compound	space group	functional	remark	energy of mixing from PbGa2O4 and PbAl2O4 in the Ama2 structure [meV/atom]
Pb2AlGa3O8	P1, #1	r²SCAN	doubtful: it includes the strain energy of another functional's geometry	3.190